When Sc₂IrPd₃Sn₄ in P4̄m2 is calculated with r²SCAN, the shortest Pd–Sn distance is 2.53 angstrom, the shortest Ir–Sn distance is 2.65 angstrom and the shortest Sc–Sn distance is 3.08 angstrom. When Rb₄LiPu₃O₁₂ in I4/m is calculated with r2SCAN+U, the shortest Pu–O distance is 1.85 angstrom, the shortest Li–O distance is 2.41 angstrom and the shortest Rb–O distance is 3.03 angstrom. When KNbOI₄ in C2 is calculated with r2SCAN+rVV10, the unsigned quadrupole coupling constant (QCC) of Nb is 103 MHz, the highest pure quadrupole resonance frequency of niobium is 17.2 MHz, the O-site V_zz is -2.01 ×10²¹ V/m², the EFG asymmetry parameter η at the O site is 0.21, the unsigned quadrupole coupling constant (QCC) of O is 1.25 MHz and the highest pure quadrupole resonance frequency of oxygen is 0.371 MHz. When olivine NaYbGeO₄ is calculated with r²SCAN, the dE_g/dP is 8.4 meV/GPa, the calculated band gap volume deformation potential is -0.85 eV, the calculated volume deformation potential of the minimum direct band gap is -0.84 eV, the logarithmic derivative of the magnetic moment with respect to volume is 0.01 and the modulus of hydrostatic compression is 101 GPa. We ran r²SCAN on Cs₂Li₂HfS₄ in C2/m and found that its effective mass of holes in the b direction is 0.52 m_e, its m_h* along a is 1.3 m_e and its m_h* (⊥ ab plane) is 9.1 m_e. When C₆H₈N₁₂Zn in P1̄ is calculated with r2SCAN+rVV10, the conduction-band effective mass is 6.70 m_e. We ran r²SCAN on Fr₂RbGdF₆ in Fm3̄m and found that its mean net atomic charge of Fr from Bader analysis is 0.94 e, its mean net atomic charge of Rb from Bader analysis is 0.90 e, its mean net atomic charge of Gd from Bader analysis is 2.29 e and its mean net atomic charge of F from Bader analysis is -0.84 e. When V2Ru3Si in Cmmm is calculated with r²SCAN, the (ρλ)_max (worst transport axis) is 29.1 ×10⁻¹⁶ Ω m² and the degree of spin polarization of the current is 30 %. We ran r2SCAN+rVV10 on C₁₆H₂₄Br₂N₄O₂S₂ in P1̄ and found that its volume per atom is 9.9 A^3/atom. We ran r²SCAN on Y₃ScMg₆ in P2₁/m and found that its N(E_F) is 0.75 per eV per atom. We ran r2SCAN+rVV10 on C₆H₁₀Cl₄N₂Pt in P2₁/c and found that its hole band mass in a direction inclined at 3° to [100] is 2.9 m_e, its valence-band hole effective mass at an angle of 3° to the reciprocal axis c* is 4.5 m_e and its effective mass of holes in the b direction is 6.6 m_e. When Ba2Pt4In3Sn in P-4m2 is calculated with r²SCAN, the DOS(E_F) (with SOC) is 0.52 per eV per atom. When Li3Tl3PdO8 in R-3m is calculated with r²SCAN, the occupation n_6s per Tl atom is 0.8, the centre of gravity of the occupied Tl 6s states with respect to the top of the valence band is -5.34 eV, the occupation n_6p per Tl atom is 0.7, the centre of gravity of the occupied Tl 6p states with respect to the top of the valence band is -3.28 eV, the occupation n_4d per Pd atom is 7.9 and the centre of gravity of the occupied Pd 4d states with respect to the top of the valence band is -3.54 eV. When CsK₂Au₃ in P4/mmm is calculated with r²SCAN, the conduction-band effective mass is 0.27 m_e. We ran r2SCAN+rVV10 on BaTiS₃ in P2₁/m and found that its conduction-band effective mass is 0.94 m_e. When C4H24B2MgN4 in P21212 is calculated with r2SCAN+rVV10, the mean net atomic charge of N from Bader analysis is -1.23 e, the mean net atomic charge of H from Bader analysis is -0.07 e, the mean net atomic charge of Mg from Bader analysis is 1.72 e, the mean net atomic charge of B from Bader analysis is 1.78 e and the mean net atomic charge of C from Bader analysis is 0.33 e. When FeZn₅ in Cm is calculated with r²SCAN, the magnetic moment on the iron atom is 2.61 μB. When CaSbAsO₆ in P3̄1c is calculated with r2SCAN shifted to the HSE06 gap, the n_o(589 nm) is 1.86 and the refractive index at 589 nm for light polarized along c is 1.79. When Sc₂Fe₃Ru in P6₃/mmc is calculated with r²SCAN, the CIELAB lightness L* is 78, the a* (CIELAB colour) is 2, the b* value is 3 and the CIE 1976 a,b chroma is 3. We ran r2SCAN+rVV10 on PtRh₃Te₈ in C2/m and found that its average volume of platinum atoms by Bader partitioning is 20.8 Å^3, its average volume of rhodium atoms by Bader partitioning is 17.8 Å^3 and its average volume of tellurium atoms by Bader partitioning is 27.1 Å^3. We ran r²SCAN on Ta2NbGa in P4/mmm and found that its E_f is -0.19 eV per atom. When Lu₂ReB₆ in Pbam is calculated with r²SCAN, the calculated E_g (with SOC) is 0.00 eV. When Rb₃LiNp₃S₈ in R3̄m is calculated with r2SCAN+rVV10, the volume per atom is 28.4 A^3/atom. We ran r2SCAN+rVV10 on RbCuScSe₃ in P2₁/m and found that its occupation n_4p per Rb atom is 6.0, its occupied Rb 4p band centre relative to E_F is -10.62 eV, its occupation n_3d per Cu atom is 9.6, its occupied Cu 3d band centre relative to E_F is -2.41 eV, its occupation n_3d per Sc atom is 1.7 and its occupation n_4p per Se atom is 4.8.